Simulation summary

the transition state of the gas-phase protolysis MoO2I2 + H2O2 → MoO2(OOH)I + HI (singlet path) was studied in ωB97X-D3(BJ), where its r(H–I) for the bond being formed equals 1.82 Å and its Mayer's bond order for the nascent hydrogen-iodine bond equals 0.60.
the activated complex in the gas-phase protolytic reaction between MoI4 and CH3OH that yields Mo(CH3O)I3 and HI (reaction in the triplet state) was studied in ωB97X-D3(BJ), where its r(H–I) for the bond being formed equals 1.73 Å and its Mayer's bond order for the nascent hydrogen-iodine bond equals 0.73.
Within ωB97X-D3(BJ), the gas-phase formation of MoO2(SiHCl2)I and HI from MoO2I2 and SiH2Cl2 by silylation is found to have a d(H–I) of the new bond in the second product of 1.61 Å and a MBO(H–I) for the new bond in the second product of 0.99.